Calculated properties

PBEsol+DMFT run on Fe6Sn (space group C2/m) finished: largest lasting moment of a d shell in the paramagnet = 2.320 μB, largest instantaneous moment of a d shell = 2.616 μB
PBEsol+DMFT run on tetragonal TaV5Rh2 (space group P-4m2) finished: largest lasting moment of a d shell in the paramagnet = 0.205 μB, largest instantaneous moment of a d shell = 1.901 μB
PBEsol+DMFT run on rhombohedral CoCu6Al (space group R-3m), Au(Co) center, substitution level 1/4 finished: largest lasting moment of a d shell in the paramagnet = 1.234 μB, largest instantaneous moment of a d shell = 1.659 μB
PBEsol+DMFT run on tetragonal V5MoFe2 (space group I4/mmm), Co(Fe) center, dopant: Co, 25% finished: largest lasting moment of a d shell in the paramagnet = 0.461 μB, largest instantaneous moment of a d shell = 1.877 μB